HSE06+D3 gives InGaO3 (Cmc21) (+1% biaxial strain in the (010) plane) a calculated lowest direct bandgap of 3.419 eV, a strain energy per atom of 2.113 meV per atom and an average of the two in-plane principal stresses (tension taken as positive) of 2.836 GPa. In experiments on unstrained InGaO3 (β-Ga2O3 type, C2/m), the band gap is 3.3 eV (approximate).
PET-OMAD-S+D3(BJ) (machine-learned potential) gives K2NiF4-type calcium orthogermanate (I4/mmm) (uniaxial strain ε = +1.5% along [110]) a strain energy per atom of 1.702 meV per atom and an axial stress under uniaxial loading (tensile positive) of 3.180 GPa.